First-principles data

LDA run on Ti6Tl2O (titanium thallium oxide) (space group Fm-3m) (remark: doubtful: it includes the strain energy of another functional's geometry) finished: formation energy from the elements = -0.77 eV per atom
HSE06+D3(BJ) run on C2H8ClN5O (space group P-1) (remark: doubtful) finished: effective mass of electrons = 4.29 m₀
HSE06 run on PdPtNiGa intermetallic (space group P4/nmm) finished: formation energy from the elements = -0.52 eV per atom
LDA run on SrCaOsH6 (strontium calcium osmium hydride) (space group F-43m) finished: calculated lowest direct bandgap = 2.414 eV